DFT results

Compound; Space group; Case; Theory; Remark; Result
Ti3STe5; P3m1, No. 156; ε_biax = +2% in the (0001) plane; r²SCAN+D3(BJ); -; out-of-plane strain ε⊥ for the (0001) orientation -1.777 %
KRb3Li4Te4; I4mm, No. 107; ε_biax = -0.5% in the (001) plane; PET-MAD-S 1.6+D3(BJ) (machine-learned potential); -; cell volume per atom 30.5 A^3/atom
Xe; P63/mmc, No. 194; -; r²SCAN+D3(BJ); doubtful: two programs disagree under rVV10; cell volume per atom 61.2 A^3/atom
Cr5W2; I4/mmm, No. 139; -; PET-OMat-S (machine-learned potential); without LO-TO splitting; top zone-centre optical mode 323 cm^-1